NiSrGe (P4/nmm); PBEsol; ρ × λ parallel to the c axis 32.14 10⁻¹⁶ Ω m²; polycrystalline Poisson's ratio ν (Hill average) 0.242; longitudinal sound speed in the polycrystalline material 3.406 km/s; speed of sound (shear waves, polycrystal) 1.987 km/s; Debye temperature (elastic) 236.7 K
MgRh5 (P-62m), on the lattice of MgCu5; r²SCAN; ρ × λ parallel to the c axis 11.32 10⁻¹⁶ Ω m²
VTiB4 (P6/mmm), 1 + 1 superlattice; OFR2; ρ × λ parallel to the c axis 10.40 10⁻¹⁶ Ω m²
RhMgBa2 (R3m); PBEsol; ρ × λ parallel to the c axis 21.93 10⁻¹⁶ Ω m²